C adatom on free-standing monolayer InSe was studied in HSE06 (remark: the same atoms are lower as another defect; not checked against measurements), where its binding energy of the free neutral atom to the sheet (positive if bound) equals 1.91 eV.
Bi adatom on free-standing monolayer 2H-MoTe2 was studied in HSE06 (remark: lacks dispersion, which matters here; not checked against measurements), where its binding energy of the free neutral atom to the sheet (positive if bound) equals 0.11 eV.
W adatom on free-standing monolayer 2H-WS2 was studied in r2SCAN+rVV10 (remark: the same atoms are lower as another defect; not checked against measurements), where its binding energy of the free neutral atom to the sheet (positive if bound) equals 1.71 eV.
an adatom of B on free-standing monolayer 2H-MoS2 was studied in rev-vdW-DF2 (remark: the same atoms are lower as another defect; not checked against measurements), where its binding energy of the free neutral atom to the sheet (positive if bound) equals 2.73 eV.
oxygen interstitial embedded in the layer of an unsupported 2H-MoSe2 monolayer was studied in r2SCAN+rVV10 (remark: not checked against measurements), where its binding energy of the free neutral atom to the sheet (positive if bound) equals 2.77 eV.